amorphous-phase InGaZnO₄, Zn atom (bonded to 5 O; to 6 O without the defect; 3.79 Å from the defect) at an O vacancy (charge +2; the missing O was bonded to 2 Ga and 1 Zn; nearest metals Zn at 1.6 Å, Ga at 2.3 Å, Ga at 2.3 Å, Ga at 2.6 Å and Ga at 3.2 Å) by LAK on r2SCAN geometries (remark: such values missed their lab check; a learned potential made the glass; the sign means little, as η is near 1) → ⁶⁷Zn C_Q 18.3 MHz